When interstitial H near the interface of SiO2 on Si0.75Ge0.25(001) strained to Si (0.9 Å deep in Si0.75Ge0.25 from interface 2, bonded to 2 Si in the +1 charge state and to 1 Si in the -1 state) is calculated with TASK (remark: one site in one model; a metastable level in HSE06; the same calculation in HSE06 missed its lab check), the trap energy ET − EV for the +1/0 transition, with respect to the Si0.75Ge0.25 valence band is 0.57 eV and the trap energy ET − EV for the 0/-1 transition, with respect to the Si0.75Ge0.25 valence band is 0.29 eV. We ran r2SCAN on an interstitial H atom close to the interface of HfO2/SiO2 with Si0.75Ge0.25(001) pseudomorphically strained to Si (in Si0.75Ge0.25, 6.6 Å from the lower Si0.75Ge0.25(001)/SiO2 interface (no. 4), bonded to 2 Si for q = +1 and 1 Si for q = -1) (remark: one site in one model; the same calculation in HSE06 missed its lab check) and found that its trap energy ET − EV for the +1/-1 transition, with respect to the Si0.75Ge0.25 valence band is 0.29 eV. When a near-interface Si vacancy in a pseudomorphic Si0.75Ge0.25/Si(001) heterostructure (3.4 Å from the interface 1 plane, in Si0.75Ge0.25, coordinated to 4 Si) is calculated with r2SCAN (remark: one site in one model; one charge is only metastable; the same calculation in HSE06 missed its lab check), the trap energy ET − EV for the +2/+1 transition, with respect to the Si0.75Ge0.25 valence band is -0.26 eV.